wurtzite ZnO (sp. gr. P63mc, zero applied stress) was studied in r2SCAN+rVV10 (remark: not checked against measurements; the wurtzite cell's phonons weren't tested), where its mean bond length of Zn equals 1.969 Å and its effective coordination number of Zn equals 4.